First-principles data

compound & space group & case & method & remark & net magnetization [Bohr magnetons per atom] & experiment \\
\hline
MnAl4 & I4/m & (110) surface, 8.8 Å film & LDA & - & 0.37 & - \\
(100)-oriented tetragonal Cu1 Ge2 Mn1 Sr1 surface & I-4m2, tetragonal & t$_{film}$ = 4.2 Å & r2SCAN & - & 0.80 & - \\
L12 triiron aluminide & - & - & mBEEF & - & 1.80 & Fe3Al (Fm-3m): saturation moment per atom = 1.3 μB \\
Fe4Pt4Ni & I4/mmm & (100) surface, 8.1 Å film & LDA & - & 1.52 & - \\
(110)-oriented tetragonal Co2 Ni3 surface & I4/mmm, tetragonal & t$_{film}$ = 3.4 Å & r2SCAN & - & 1.24 & - \\
(010)-oriented orthorhombic Fe5 Si1 surface & Cmmm, orthorhombic & t$_{film}$ = 5.9 Å & r2SCAN & - & 2.24 & - \\
Ti3RuZn2 & - & (101) film, about 9 Å thick ({310} on the underlying cubic axes), with Hf for the outermost Ti & WC & - & 0.08 & - \\
tetragonal Fe2 Mn5 Ni3 & P4/mmm, tetragonal & - & HSE06 & doubtful: the run may have ended in a false, metastable or unconverged electronic or spin state & 2.10 & - \\